Simulation summary

MgLi2H4 [Cmmm] by DFT-r2SCAN → formation enthalpy -0.3 eV atom⁻¹
In2SnBi2 [C2/m] by r2SCAN+rVV10 → formation enthalpy 0.1 eV atom⁻¹
BaSrO2 [R-3m] by DFT-r2SCAN → formation enthalpy -2.8 eV atom⁻¹
CrB-type nickel monoboride by DFT-r2SCAN → formation enthalpy -0.2 eV atom⁻¹; vs measured: formation enthalpy = -46.4 kJ/mol (orthorhombic, 298 K)
GaCoNa2O4 [Pc] by DFT-HSE06 → formation enthalpy -1.7 eV atom⁻¹
LiIn3As2S2 [P-4m2] by r2SCAN+rVV10 → formation enthalpy -0.7 eV atom⁻¹
NiGeO2 [P2_1] by r2SCAN+U → formation enthalpy -1.1 eV atom⁻¹
ordered CuBSe0.5S1.5 [C2] by DFT-r2SCAN → formation enthalpy -0.4 eV atom⁻¹